Sc5Fe in C2/m, (100) surface, 10.2 Å film by r2SCAN meta-GGA -> work function φ 3.11 eV
K$_{2}$Ca$_{2}$SbBi in P4mm, neutral K vacancy (next to 1 Sb), 24-atom cell by r2SCAN meta-GGA -> total spin magnetic moment of the cell 1 μB, largest single-site spin moment (m$_{max}$) 0.126 μB
CrZr2TaC4 in Cmmm, neutral Cr vacancy, 32-atom cell by DFT (PBEsol) -> N(E) within ~0.4 eV of E$_{F}$ 0.314 states/eV per atom, electron spin polarization in an energy window around E$_{F}$ 17.25 %, total spin magnetic moment of the cell 3.153 μB, largest single-site spin moment (m$_{max}$) 1.598 μB
Sb$_{4}$Se$_{3}$ in C2/m, P replacing Se (site 3 of 3), 1 in 18 by PET-OMAD-S (machine-learned potential) (remark: doubtful: it includes the strain energy of another functional's geometry) -> substitution energy 0.68 eV
Ti$_{5}$NbC$_{2}$N$_{4}$ in P3m1, neutral N vacancy (site 4 of 4), 48-atom cell by r2SCAN meta-GGA -> mean outward relaxation of the nearest neighbours around the defect 0.054 Å
(10-10)-oriented Y$_{3}$MnAl$_{3}$Ge$_{2}$ surface in P-62m, 6.0 Å film by DFT (PBEsol) (remark: not the ground state) -> net magnetic moment μ 0.30 μB/atom
MgZn$_{2}$O$_{3}$, thin (10-10)-oriented layer, about 10 Å thick ({211} on the underlying cubic axes) by HSE06+D3(BJ) -> E$_{vac}$ − E$_{VBM}$ 6.01 eV
ZrTaSn2Se8 in P2/m by rMS-RPBEl -> N(E) within ~0.4 eV of E$_{F}$ 0.241 states/eV per atom
(10-10)-oriented YZrP$_{2}$ surface in R-3m, 8.8 Å film by HSE06 hybrid DFT -> theoretical energy band gap 0.00 eV
ordered MoAs$_{0.5}$P$_{0.5}$ in P-6m2, neutral Mo-on-As antisite, 36-atom cell by N12 -> N(E) within ~0.4 eV of E$_{F}$ 0.493 states/eV per atom
(010)-oriented BiMnSe$_{3}$ surface in P2$_{1}$/m, 5.5 Å film by r2SCAN meta-GGA -> work function φ 5.23 eV
ordered MoSe$_{1.6}$Te$_{0.4}$, neutral Te vacancy (site 2 of 2) in a sheet, 30-atom cell by r2SCAN meta-GGA -> vertical height h between the lowest and highest atoms 3.749 Å, mean outward relaxation of the nearest neighbours around the defect -0.015 Å, largest displacement magnitude among host-lattice atoms 0.168 Å
InAlSe$_{3}$ in R3m by DFT-LDA -> hole effective mass (harmonic mean over directions) 0.695 m_e, G$_{VRH}$ 18.26 GPa, E$_{VRH}$ 47.22 GPa, elastic stiffness coefficient c$_{11}$ 97.43 GPa, elastic stiffness coefficient c$_{12}$ 33.14 GPa
(11-20)-oriented ZrNbAlC surface in P-6m2, 4.8 Å film by r2SCAN meta-GGA -> surface energy γ 2.30 J/m^2
ordered Mg$_{0.5}$Cd$_{0.5}$Te in Pmm2, Bi replacing Te (site 6 of 6), 8.33% Bi by DFT (PBEsol) (remark: doubtful) -> total spin magnetic moment of the cell 0.333 μB, largest single-site spin moment (m$_{max}$) 0.093 μB
SrNiO3 in P63mc, (10-10) surface, 9.3 Å film by r2SCAN meta-GGA -> conduction band minimum below the vacuum level 2.80 eV